First-principles data

Formula  System  Functional  Remark  Infrared band strength per cell for out-of-plane polarisation [km/mol]
α-cristobalite SiO2(101) surface with 4.9 single silanol groups per nm²  band of the Si-O stretch of OH bonded to Hf and Si (one mode per cell) at the reacting site after the step O-H* + Hf(NEt2)4 → O-Hf(NEt2)3* + HNEt2, 1.6 nm² cell  rev-vdW-DF2  not checked against measurements; the product may have lower forms  100